Computed values

Q: What does r²SCAN+rVV10 give for monoclinic ordered Cs$_{0.5}$Rb$_{0.5}$SbSe$_2$ [C2]?
A: The electron density of states mass is 1.2 m_e, the effective density of conduction states at 300 K is 3.3e+19 per cm³, the distance to the next conduction band is 0.06 eV, the hole mass is 3.3 m_e, the hole density of states mass is 3.6 m_e and the effective density of valence states at 300 K is 1.7e+20 per cm³.

Q: What does r2SCAN meta-GGA give for ordered V$_{3}$Ga$_{0.75}$Al$_{0.25}$ [#47]?
A: The resistivity times mean free path along worst axis is 37.2 ×10⁻¹⁶ Ω m².

Task: estimate the r²SCAN+rVV10 result for NaTl2InI6 [R3].
Answer: nearest neighbours (In–I) 2.92 Å, nearest neighbours (Na–I) 3.09 Å and nearest neighbours (Tl–I) 3.48 Å

Q: What does HSE06 hybrid DFT give for Ba$_{3}$Al$_{2}$Se$_{6}$ [#15]?
A: The calculated least direct gap is 3.51 eV and the calculated band gap with spin-orbit coupling is 3.44 eV.

Task: estimate the r2SCAN meta-GGA result for BaZnGa3 [I4mm].
Answer: wavelength (dip in reflectance) 470 nm and reflectance (dip in reflectance) 54 %

Task: estimate the r2SCAN meta-GGA result for Ru$_{2}$TiSi [#123].
Answer: wavelength (dip in reflectance) 620 nm and reflectance (dip in reflectance) 51 %

Q: What does r2SCAN meta-GGA give for Sr$_{2}$Pt$_{2}$Ag [#71]?
A: The elastic constant (C44) is 23.3 GPa, the elastic constant (C55) is 23.8 GPa and the elastic constant (C66) is 40.6 GPa.

Task: estimate the r²SCAN+rVV10 result for RbMnNpS$_{4}$ [#11].
Answer: sizes of spin moments (with spin-orbit coupling, Mn) 3.22 μB, sizes of spin moments (with spin-orbit coupling, Np) 3.11 μB and net spin moment (with spin-orbit coupling) 6.88 μB per formula unit

Task: estimate the r2SCAN meta-GGA result for FeNiSi [#62].
Answer: field gradient Vzz (Si) 1.78 ×10²¹ V/m² and field gradient's asymmetry (Si) 0.02

Q: What does r2SCAN meta-GGA give for Ca4Ag2ZnGa [R-3m]?
A: The field gradient Vzz (Ga) is 0.72 ×10²¹ V/m², the field gradient's asymmetry (Ga) is 0.00, the quadrupole coupling size (Ga) is 2.99 MHz and the highest NQR line (Ga) is 1.49 MHz.

Q: What does r²SCAN+U give for Mn$_{2}$(PO$_{4}$)$_{3}$ [#148]?
A: The net magnetic moment is 0.1 μB per atom.

Task: estimate the r2SCAN meta-GGA result for Zr$_{4}$GeC$_{2}$Sb [#187].
Answer: mean Bader charge (Zr) 1.66 e, mean Bader charge (Ge) -1.20 e, mean Bader charge (C) -2.19 e and mean Bader charge (Sb) -1.07 e